According to MACE-MPA-0 (machine-learned potential), MgScTiCSn in Pmmm has a minimum optical phonon frequency ω_min at the Γ point (imaginary modes negative) of 101.7 cm-1. At the r2SCAN level, In2AlGaAs2Sb2 in Pm (+1.5% biaxial strain in the (001) plane) shows a minimum optical phonon frequency ω_min at the Γ point (imaginary modes negative) of 45.34 cm-1.